With LAK with a full core hole on r2SCAN geometries, we obtain for an O atom (neighbours Ga at 1.92 Å (which has 4 O), In at 2.27 Å (6 O), Zn at 2.28 Å (5 O), In at 2.33 Å (6 O), In at 2.51 Å (6 O)) in a-InGaZnO (In:Ga:Zn = 3:2:1) (defect-free, quenched sample 5, 1 eV broadening, energy scale calibrated to ZnO's measured peak) (remark: not checked against measurements; a learned potential made the glass) an O K-edge absorption intensity at the top of peak 1 of 4 (as a cross section) of 1.03 Mb, a σ<sub>abs</sub> at O K-edge peak 2 of 4 of 0.78 Mb, a photoabsorption cross-section σ at the 3rd of 4 O K-edge peaks of 0.78 Mb and an oxygen K-edge X-ray absorption cross section at peak 4 of 4 of 0.53 Mb.
With r2SCAN with half a core hole, we obtain for an O atom (neighbours Zn at 1.93 Å (which has 4 O), In at 2.07 Å (6 O), In at 2.10 Å (5 O)) in a-InZnO (In:Zn = 5:1) (defect-free, quenched sample 6, 1 eV broadening, energy scale calibrated to ZnO's measured peak) (remark: not checked against measurements; a learned potential made the glass) an O K-edge absorption intensity at the top of peak 1 of 3 (as a cross section) of 0.99 Mb, a σ<sub>abs</sub> at O K-edge peak 2 of 3 of 0.78 Mb and a photoabsorption cross-section σ at the 3rd of 3 O K-edge peaks of 0.80 Mb.
With LAK with a full core hole on r2SCAN geometries, we obtain for an O atom (neighbours Zn at 1.90 Å (which has 4 O), Zn at 2.02 Å (4 O), Zn at 2.04 Å (4 O), In at 2.07 Å (5 O); 2.38 Å from the defect) at an O vacancy (charge +2; the missing O was bonded to 2 In and 2 Zn; nearest metals Zn at 2.3 Å, Zn at 2.4 Å, In at 2.5 Å, In at 2.6 Å and Zn at 2.9 Å) in amorphous In-Zn oxide (In:Zn = 1:3) (1 eV broadening, energy scale calibrated to ZnO's measured peak) (remark: not checked against measurements; a learned potential made the glass) an O K-edge absorption intensity at the top of peak 1 of 3 (as a cross section) of 0.81 Mb, a σ<sub>abs</sub> at O K-edge peak 2 of 3 of 0.73 Mb and a photoabsorption cross-section σ at the 3rd of 3 O K-edge peaks of 0.87 Mb.
With LAK with a full core hole on r2SCAN geometries, we obtain for an O atom (neighbours Ga at 1.81 Å (which has 4 O), Zn at 1.93 Å (4 O), In at 2.04 Å (5 O)) in amorphous InGaZnO4 of low density (5.24 g/cm³) (defect-free, quenched sample 5, 1 eV broadening, energy scale calibrated to ZnO's measured peak) (remark: not checked against measurements; a learned potential made the glass) an O K-edge absorption intensity at the top of peak 1 of 4 (as a cross section) of 0.98 Mb, a σ<sub>abs</sub> at O K-edge peak 2 of 4 of 0.77 Mb, a photoabsorption cross-section σ at the 3rd of 4 O K-edge peaks of 0.79 Mb and an oxygen K-edge X-ray absorption cross section at peak 4 of 4 of 0.71 Mb.
With LAK with a full core hole on r2SCAN geometries, we obtain for an O atom (neighbours Ga at 1.83 Å (which has 4 O), Ga at 1.83 Å (4 O), Zn at 1.99 Å (4 O)) in amorphous Ga-Zn oxide (Ga:Zn = 1:1) (defect-free, quenched sample 4, 1 eV broadening, energy scale calibrated to ZnO's measured peak) (remark: not checked against measurements; a learned potential made the glass) an O K-edge absorption intensity at the top of peak 1 of 2 (as a cross section) of 1.02 Mb and a σ<sub>abs</sub> at O K-edge peak 2 of 2 of 0.82 Mb.
With r2SCAN with a full core hole, we obtain for an O atom (neighbours Ga at 1.83 Å (which has 4 O), Ga at 1.91 Å (4 O), Zn at 2.00 Å (5 O); 2.59 Å from the defect) at an O vacancy (charge 0; the missing O was bonded to 3 Ga; nearest metals Ga at 1.5 Å, Ga at 1.8 Å, Ga at 2.4 Å, Zn at 3.2 Å and Ga at 3.5 Å) in amorphous Ga-Zn oxide (Ga:Zn = 5:1) (1 eV broadening, energy scale calibrated to ZnO's measured peak) (remark: not checked against measurements; a learned potential made the glass) an O K-edge absorption intensity at the top of peak 1 of 5 (as a cross section) of 1.02 Mb, a σ<sub>abs</sub> at O K-edge peak 2 of 5 of 0.90 Mb, a photoabsorption cross-section σ at the 3rd of 5 O K-edge peaks of 0.46 Mb, an oxygen K-edge X-ray absorption cross section at peak 4 of 5 of 0.50 Mb and an oxygen K-edge X-ray absorption cross section at peak 5 of 5 of 0.43 Mb.
Calculations on an O atom (neighbours In at 2.10 Å (which has 4 O), In at 2.17 Å (5 O), In at 2.24 Å (6 O), In at 2.41 Å (5 O); 2.57 Å from the defect) at an O vacancy (charge +2; the missing O was bonded to 3 In; nearest metals In at 2.2 Å, In at 2.4 Å, In at 2.6 Å, In at 3.0 Å and In at 3.4 Å) in amorphous form of In<sub>2</sub>O<sub>3</sub> (1 eV broadening, energy scale calibrated to ZnO's measured peak) with r2SCAN with half a core hole (remark: not checked against measurements; a learned potential made the glass) yield a σ<sub>abs</sub> at the only O K-edge peak of 1.28 Mb.
With r2SCAN with a full core hole, we obtain for an O atom (of a hydroxyl; neighbours Ga at 1.94 Å (which has 5 O), Ga at 2.03 Å (6 O), Zn at 2.10 Å (4 O); H at 0.973 Å; 0.97 Å from the defect) at interstitial H (charge +1; as a hydroxyl; nearest metals Ga at 2.5 Å, Zn at 2.6 Å, Zn at 2.7 Å, Ga at 2.8 Å and Zn at 3.0 Å) in a-GaZnO (Ga:Zn = 1:2) (1 eV broadening, energy scale calibrated to ZnO's measured peak) (remark: not checked against measurements; a learned potential made the glass; includes a lasting rearrangement of the glass) an O K-edge absorption intensity at the top of peak 1 of 3 (as a cross section) of 1.59 Mb, a σ<sub>abs</sub> at O K-edge peak 2 of 3 of 0.81 Mb and a photoabsorption cross-section σ at the 3rd of 3 O K-edge peaks of 0.65 Mb.